With PBE, we obtain for FeNi2O3 (P-3m1) (-0.8% biaxial strain in the (10-10) plane) (remark: not the ground state) a net moment of 1.29 μB per atom.

With LAK, we obtain for Ba2FeTaO6 (P4/mmm) (-3% biaxial strain in the (001) plane) (remark: not the ground state) a net moment of 0.47 μB per atom.

Calculations on AlCuNiTi (P4mm) ((001) in-plane biaxial strain of -1.2%) with PBE (remark: doubtful) yield a net moment of 0.16 μB per atom.

Calculations on IrRuLi4O6 (C2) with PBE yield a net moment of 0.25 μB per atom.

With PBE+D3(BJ), we obtain for W3VS7Se (P3m1) (-2.4% biaxial strain in the (0001) plane) a net moment of 0.04 μB per atom.

Calculations on MnAu2F8 (P21/c) with PBE+U yield a net moment of 0.00 μB per atom.

When unstrained SnCo2Zr (Fm-3m) is measured, the saturation moment per atom is 0.378 μB (at 4.2 or 5 K). Calculations on SnCo2Zr (Fm-3m) (lattice parameters set to TiCo2Sn values) with LDA (VWN) (remark: doubtful: the smearing may have much effect on the result) yield a net moment of 0.28 μB per atom.

With PBEsol, we obtain for Al6Ni3Rh2Co (Pmm2) a net moment of 0.04 μB per atom.